Within HSE, Ca4Ag2InGa (No. 166) is found to have a computed energy gap of 0.0 eV.